First-principles data

* the gas-phase dissociation MoCpMe(CO)3 → MoCp(CO)3 + CH3: r²SCAN-D4//ωB97X-D3(BJ) (remark: not checked against measurements) ΔE_diss(0 K) 1.73 eV
* wurtzite ZnO [P63mc], interstitial N, charge +2, spin 1/2, about Cs symmetry: DD-PBE0 on HSE06 geometries (remark: this charge is never the stable one) spin population summed over all N atoms 0.66 electrons, spin population summed over all O atoms 0.32 electrons, spin population summed over all Zn atoms 0.03 electrons
* β-Ga2O3(010) slab with a fluorinated surface holding 11.6 F per nm², reaction Ga* + 3 F* + Htfac(g) → Ga vacancy + GaF2(tfac)(g) + HF(g) (tfac = trifluoroacetylacetonate) at a top Ga atom (originally bonded to 3 F and 2 O), A = 1.37 nm² per surface cell: RPBE//r²SCAN+rVV10 (remark: r2SCAN+rVV10 missed its lab check on which materials etch; the surface is metastable, as it has a lower form) total reaction energy per atom removed 1.64 eV
* clean Co(0001) surface, surface Co atom (bonded to H and 9 Co, and to Si of the adsorbate; 0.1 Å above the adsorbate-free surface's top heavy atom) beside reacted SiHCl3 (split into Cl2Si (on Co), H (on Co) and Cl (on Co)), adsorbate coverage of 1.19 per nm²: r²SCAN ΔSCF on r²SCAN+rVV10 geometries (remark: its lab check passed, but had no case like this; other products may be lower; about the mean of a spin-split line) E_B(Co 2p3/2) − E_B(substrate Co 2p3/2) -0.06 eV, Co 2p3/2 CLS in the initial-state approximation, relative to the substrate peak -0.16 eV, final-state term of ΔE_B(Co 2p3/2) relative to the substrate peak 0.10 eV
* c-elemental silicon, zirconium at an interstitial site, μ_tot(q = +2) = 2 μB, μ_tot(q = +1) = 3 μB: DD-r²SCAN (remark: the spin is unsure; such barriers missed their lab check, and real ones can be far lower) electron capture barrier from Marcus theory (initial charge state +2) 2.39 eV, Marcus hole-capture barrier, q = +1 0.07 eV
* amorphous In-Ga-O with In:Ga = 1:2, O atom (bonded to 1 In and 2 Ga at 1.89 to 2.25 Å), defect-free, melt-quenched sample 2: LAK on r²SCAN geometries (remark: such values missed their lab check; a learned potential made the glass) nuclear quadrupole coupling constant C_Q of ¹⁷O -3.05 MHz
* otherwise H-terminated Ge(110), reaction Si4H10(g) → Si2H5* + Si2H5* (dissociative adsorption) at two bonded surface atoms (bare Ge and bare Ge), lateral cell area of 1.36 nm²: r²SCAN+rVV10 ZPE contribution to the surface reaction barrier E_a, referenced to the adsorbed reactant -0.03 eV, ZPE correction to the transition state energy, referenced to the separated reactants -0.04 eV, zero-point vibrational contribution to ΔE_ads in the pre-reaction state -0.01 eV, ΔZPE of reaction (separated reactants → product) 0.03 eV
* wurtzite GaN with Sc on 25% of the cation sites, (0001) film at +2% biaxial strain, one quasi-random Ga36Sc12N48 cell: HSE06 on r²SCAN+rVV10 geometries (remark: this method missed its lab check) computed E_gap (counting any defect levels) 3.33 eV
* clean TiN(100) surface, C atom (bonded to 3 C, and to Ti of the surface) of intact adsorbed benzaldehyde, adsorbate coverage of 0.86 per nm²: r²SCAN+rVV10 shortest C–C bond 1.40 Å, maximum bond distance r_max(C–C) 1.46 Å, C(adsorbate)-Ti(surface) bond distance 2.60 Å, z − z(top heavy atom of the adsorbate-free surface) 2.4 Å
* wurtzite gallium mononitride [P6_3mc, #186], gallium-site tantalum, defects of charge +2 at 1×10²⁰ cm⁻³, no scattering by free electrons or holes, mean over crystal directions: PBEsol (partly with r²SCAN force constants) + T-matrix and Boltzmann transport (remark: the same calculation in r2SCAN missed its lab check on dopants that give free carriers; the defect's scattering is probably a little low; from a small supercell, whose images affect the defect strongly) relative decrease in lattice thermal conductivity κ_L at 300 K 58 %, defect contribution to the thermal resistivity at 300 K 6.0 m K/kW
* reaction Ru(acac)3(g) + 15 SiHCl3(g) → RuSi(s) + 15/2 SiCl4(g) + 13/2 SiCl2(g) + 15/2 C2H2(g) + 7/2 H2(g) + 2 HCl(g) + 6 H2O(g), acac: acetylacetonate: rev-vdW-DF2 (remark: this method missed its lab check, putting depositions too far uphill) E_elec(products) − E_elec(reactants) 26.64 eV, Gibbs free energy of reaction at 200 °C and 1 bar partial pressure of each gas 13.47 eV, Gibbs free energy of reaction at 300 °C and 1 bar partial pressure of each gas 10.95 eV, Gibbs free energy of reaction at 400 °C and 1 bar partial pressure of each gas 8.44 eV
* monoclinic zirconium(IV) oxide [P2_1/c, #14], zirconium-site antimony, charge 0, spin 1/2, about C1 symmetry, nucleus: Zr with 7 O at 2.05 to 2.28 Å, 3.89 Å from the atom with the most spin: HSE06 (remark: this charge is never the stable one; the isotropic part lacks core polarization) ⁹¹Zr dipolar hyperfine term T (A∥ = a_iso + 2T) -1.41 MHz
* W(110) (bare) against a-Si3N4 terminated by NH2 at 4.3 per nm² and NH at 4.3 per nm², initial uptake of MoCl5 after the inhibitor benzaldehyde (100 Pa; a layer with a one-molecule gap in each cell wherever it stays), precursor pressure at the surface 10 Pa: transition-state theory on optB88-vdW//r²SCAN+rVV10 (no better than guessing on published processes) (remark: r2SCAN+rVV10 missed its lab check on sticking probabilities; first steps on ideal surfaces, not a film's selectivity; one patch of a glass that a learned potential made; the slab has a lower form; this approach missed its lab check on selectivity; uptake on Si3N4 may be too high; uptake on W(110) may be too high) log10 of the relative uptake rate on W(110) versus Si3N4 at 250 °C 0.0, log10 of the relative uptake rate on W(110) versus Si3N4 at 400 °C 0.0, log10 of the relative uptake rate on W(110) versus Si3N4 at 550 °C 0.4
* reaction Ru(dmpd)* + H* → Ru* + Hdmpd* on Ru(0001), Hdmpd: 2,4-dimethyl-1,3-pentadiene, dmpd: 2,4-dimethylpentadienyl: harmonic transition-state theory on RPBE//rev-vdW-DF2 (remark: the saddle is only one stage's, and another may be higher; DFT didn't follow the whole path) log10 of the forward rate coefficient in s⁻¹ per surface site at 200 °C, for unit coverages of the reactants -5.6, log10 of the forward rate coefficient in s⁻¹ per surface site at 300 °C, for unit coverages of the reactants -2.4, log10 of the forward rate coefficient in s⁻¹ per surface site at 400 °C, for unit coverages of the reactants -0.2, log10 k_b (s⁻¹ per site, unit coverages) at 300 °C 2.1
* low-density a-InGaZnO4 model with ρ = 5.24 g·cm⁻³, Zn atom (bonded to 4 O; 2.78 Å from the defect) at an O vacancy (charge +2; the missing O was bonded to 1 Ga and 3 Zn; nearest metals Zn at 1.8 Å, Ga at 2.0 Å, Zn at 2.8 Å, Zn at 2.8 Å and In at 3.5 Å): r2SCAN (remark: not checked against measurements; a learned potential made the glass; includes a lasting rearrangement of the glass; without the cell's charged background, about 0.2 eV higher per unit of positive charge; with the core hole its sign may differ) Zn 1s BE shift (initial state only) vs. mean Zn BE of the defect-free film 0.37 eV, initial-state ΔBE(Zn 1s) vs. the same atom without the defect 0.22 eV
* amorphous indium gallium zinc oxide with an atomic ratio of In:Ga:Zn = 3:1:2, O atom (bonded to 3 In and 1 Zn; 3.67 Å from the defect) at an O vacancy holding one H (charge -1; as H on metal; the missing O was bonded to 3 In and 1 Zn; nearest metals In at 1.7 Å, In at 2.1 Å, In at 2.5 Å, In at 2.7 Å and Zn at 3.7 Å): HSE06 on r²SCAN geometries (remark: such values missed their lab check; a learned potential made the glass; it may ionize in a larger cell; metals trap two of the electrons, and in HSE06 such forms are almost never as stable as charge +1) nuclear quadrupole coupling constant C_Q of ¹⁷O -2.81 MHz